{"formula": "KNaTa2O6", "sg": "Fm-3m", "case": "Ca substituting for Na, 1 in 4", "xc": "optB88-vdW", "remark": "doubtful: it includes the strain energy of another functional's geometry", "substitution energy E_sub [eV]": -1.95}
{"formula": "tetragonal AlIn4N5", "sg": "#119", "case": "substitutional O impurity at the N site (site 3 of 3), site fraction 1/25", "xc": "PBEsol", "substitution energy E_sub [eV]": -2.44}
{"formula": "trigonal NbTiZr4N6", "sg": "#156", "case": "substitutional O impurity at the N site (site 2 of 6), site fraction 1/24", "xc": "r²SCAN", "remark": "doubtful: the cells may differ in a second way, such as a distortion that only some of them made, so their differences needn't come from the stated change", "substitution energy E_sub [eV]": -1.53}
{"formula": "trigonal Nb8CN3", "sg": "#164", "case": "substitutional P impurity at the N site (site 2 of 2), site fraction 1/12", "xc": "r²SCAN", "substitution energy E_sub [eV]": 2.51}